First-principles data

MgRh2Sb2 [P3m1] (no spin) was studied in r2SCAN+rVV10, where its density equals 8.40 g/cm³, its cohesive energy E_c equals 4.32 eV per atom and its D(E_F) equals 0.402 per eV per atom.
Within r2SCAN+rVV10, monoclinic GaSiAsO₅ [P2₁/c, No. 14] is found to have a density of 3.75 g/cm³, an energy relative to competing phases of 150 meV/atom and a cohesive energy E_c of 5.22 eV per atom.
Within r2SCAN meta-GGA, triclinic V₃SrNSe₄ [P1̄, No. 2] is found to have a density of 4.74 g/cm³, an energy relative to competing phases of 83 meV/atom and a cohesive energy E_c of 4.72 eV per atom.
rhombohedral Cu₃AsP [R3̄m, No. 166] was studied in r2SCAN+rVV10, where its density equals 6.80 g/cm³, its cohesive energy E_c equals 3.81 eV per atom and its D(E_F) equals 0.395 per eV per atom.
Within r2SCAN meta-GGA, rhombohedral RbNbO₃ (rubidium niobate) [R3̄c, No. 167] is found to have a density of 4.62 g/cm³, an energy relative to competing phases of 9 meV/atom and a cohesive energy E_c of 5.86 eV per atom.
Bi2FePdO6 [P-1] was studied in r2SCAN+U+rVV10, where its density equals 8.85 g/cm³ and its energy relative to competing phases equals 38 meV/atom.
monoclinic SnSr₄O₅ [Cm, No. 8] was studied in r2SCAN meta-GGA, where its density equals 5.29 g/cm³, its energy relative to competing phases equals 52 meV/atom and its cohesive energy E_c equals 5.12 eV per atom.
triclinic SnGa₂O₃ [P1̄, No. 2] was studied in r2SCAN+rVV10, where its density equals 6.38 g/cm³, its energy relative to competing phases equals 53 meV/atom, its cohesive energy E_c equals 4.75 eV per atom and its D(E_F) equals 0.08 per eV per atom.
trigonal Zn₂Ag₂O₅ [P3̄m1, No. 164] was studied in r2SCAN meta-GGA, where its density equals 6.66 g/cm³, its energy relative to competing phases equals 176 meV/atom, its cohesive energy E_c equals 3.17 eV per atom and its D(E_F) equals 0.34 per eV per atom.
Within r2SCAN meta-GGA, tetragonal InV₂Ta [P4/mmm, No. 123] is found to have a density of 9.76 g/cm³, an energy relative to competing phases of 63 meV/atom, a cohesive energy E_c of 4.98 eV per atom and a D(E_F) of 0.31 per eV per atom.
Within B3LYP, rhombohedral Ti₃AlTbCa₃O₁₂ [R3, No. 146] is found to have a density of 4.37 g/cm³ and an energy relative to competing phases of 103 meV/atom.
Within r2SCAN+rVV10, orthorhombic GaBiO₂ [Pna2₁, No. 33] is found to have a density of 8.04 g/cm³, an energy relative to competing phases of 368 meV/atom, a cohesive energy E_c of 4.08 eV per atom and a D(E_F) of 0.28 per eV per atom.
Within r2SCAN meta-GGA, V2CrH6 [Immm] is found to have a density of 4.53 g/cm³, an energy relative to competing phases of -6 meV/atom, a cohesive energy E_c of 3.19 eV per atom and a D(E_F) of 0.30 per eV per atom.
Within r2SCAN meta-GGA, orthorhombic RuCr₆ [Cmmm, No. 65] is found to have a density of 7.51 g/cm³, an energy relative to competing phases of 51 meV/atom, a cohesive energy E_c of 3.84 eV per atom and a D(E_F) of 0.36 per eV per atom.
GaCrMoTe4 [P3m1] was studied in r2SCAN+rVV10, where its density equals 6.67 g/cm³, its energy relative to competing phases equals 65 meV/atom and its D(E_F) equals 0.21 per eV per atom.
Within LAK, Ba4SiP4 [P42/nmc] is found to have a density of 4.06 g/cm³ and an energy relative to competing phases of 34 meV/atom.
orthorhombic Mo₂SnBa₂N₄ [Cmcm, No. 63] was studied in r2SCAN meta-GGA, where its density equals 5.21 g/cm³, its energy relative to competing phases equals 156 meV/atom, its cohesive energy E_c equals 4.86 eV per atom and its D(E_F) equals 0.37 per eV per atom.
Within r2SCAN+U, orthorhombic Fe₂AgF₈ [Pmna, No. 53] is found to have a density of 4.37 g/cm³ and an energy relative to competing phases of 65 meV/atom.
monoclinic VTiZrO₆ [P2₁/c, No. 14] was studied in r2SCAN+U, where its density equals 5.04 g/cm³.
Ta3Fe2Si [Pc] was studied in r2SCAN meta-GGA, where its density equals 12.91 g/cm³, its energy relative to competing phases equals 28 meV/atom, its cohesive energy E_c equals 6.65 eV per atom and its D(E_F) equals 0.63 per eV per atom.
Within r2SCAN meta-GGA, monoclinic Ta₃N₂ [C2/m, No. 12] is found to have a density of 15.51 g/cm³, a cohesive energy E_c of 7.65 eV per atom and a D(E_F) of 0.542 per eV per atom.
Co4B6O13 [I-43m] was studied in r2SCAN+U, where its density equals 4.02 g/cm³ and its energy relative to competing phases equals -37 meV/atom.
Within r2SCAN+rVV10, hexagonal TaY₂Te₅ [P6₃/mmc, No. 194] is found to have a density of 6.42 g/cm³, an energy relative to competing phases of 167 meV/atom, a cohesive energy E_c of 4.74 eV per atom and a D(E_F) of 0.08 per eV per atom.
Within r2SCAN meta-GGA, monoclinic Ti₅K₂Se₈ [P2/m, No. 10] is found to have a density of 4.73 g/cm³, an energy relative to competing phases of 42 meV/atom, a cohesive energy E_c of 4.40 eV per atom and a D(E_F) of 0.27 per eV per atom.
Li2V(PO4)F2 [P21/c] was studied in r2SCAN+U, where its density equals 2.99 g/cm³ and its energy relative to competing phases equals 56 meV/atom.
LiV2F6 [P321] was studied in r2SCAN+U, where its density equals 3.68 g/cm³ and its energy relative to competing phases equals 17 meV/atom.
Within r2SCAN meta-GGA, Ru3Si [P21/m] is found to have a density of 10.57 g/cm³ and a D(E_F) of 0.50 per eV per atom.
Within r2SCAN+rVV10, trigonal NiSb₂Te₅ [P3̄m1, No. 164] is found to have a density of 6.82 g/cm³, an energy relative to competing phases of 48 meV/atom, a cohesive energy E_c of 3.00 eV per atom and a D(E_F) of 0.22 per eV per atom.
Within r2SCAN meta-GGA, monoclinic Al₇C [P2/m, No. 10] is found to have a density of 2.73 g/cm³, an energy relative to competing phases of 80 meV/atom, a cohesive energy E_c of 4.08 eV per atom and a D(E_F) of 0.26 per eV per atom.
Within r2SCAN+rVV10, monoclinic ScFe₂SbS₅ [P2₁/m, No. 11] is found to have a density of 3.57 g/cm³, an energy relative to competing phases of 79 meV/atom and a cohesive energy E_c of 4.46 eV per atom.
trigonal PdSb₂O₆ [P3̄1m, No. 162] was studied in r2SCAN meta-GGA, where its density equals 6.69 g/cm³ and its cohesive energy E_c equals 4.13 eV per atom.
Within r2SCAN meta-GGA, monoclinic Al₄CoFe [C2/m, No. 12] is found to have a density of 4.90 g/cm³, an energy relative to competing phases of 11 meV/atom, a cohesive energy E_c of 4.29 eV per atom and a D(E_F) of 0.15 per eV per atom.